First-principles data

Formula & Symmetry & Theory & Energy of formation [eV per atom] \\
\hline
ReLu$_{2}$C$_{2}$ & Pnma & r²SCAN & -0.59 \\
Zr$_{5}$C$_{4}$ & R-3m & r²SCAN & -0.91 \\
Ga$_{2}$SrAs$_{2}$O$_{7}$ & R32 & HSE06+D3 & -1.93 \\
Zr3Tc & Immm & r²SCAN & -0.23 \\
ordered Ga$_{0.5}$Al$_{0.5}$N & Pna2$_{1}$ & HSE06 & -1.03 \\
Ba16Co15VO48 & P-1 & r2SCAN+U & -2.02 \\
BiAg$_{3}$Se$_{3}$ & R3c & r²SCAN & -0.21 \\
RuSn$_{11}$O$_{24}$ & Pmmm & r²SCAN & -1.80 \\
BiErBa$_{2}$O$_{6}$ & C2/m & HSE06 & -2.49 \\
ordered ZnTe$_{0.5}$S$_{0.5}$ & I-42d & r²SCAN & -0.74 \\
AgTe$_{2}$ & Pa-3 & r2SCAN+rVV10 & -0.03 \\
AlCdAsSe & Pmn2$_{1}$ & r²SCAN & -0.70 \\
SnKBr$_{3}$ & Pnma & r2SCAN+rVV10 & -1.31 \\
AlNiTa & F-43m & r²SCAN & -0.38 \\
Ga$_{2}$SrAs$_{2}$ & P2/m & HSE06 & -0.75 \\
Bi$_{10}$Ra$_{11}$ & Immm & r2SCAN+rVV10 & -1.02 \\